Calculated properties

crystal  space group  functional  result
CaMgVO4F  C2/c  r²SCAN  √⟨u_a²⟩ of F at 298 K 0.116 Å; square root of the b-axis mean-square displacement of F at 298 K 0.086 Å; rms displacement of F along c at 298 K 0.079 Å
LaCu2O4  C2/c  r²SCAN  √⟨u_a²⟩ of O at 298 K 0.088 Å; square root of the b-axis mean-square displacement of O at 298 K 0.071 Å; rms displacement of O along c at 298 K 0.086 Å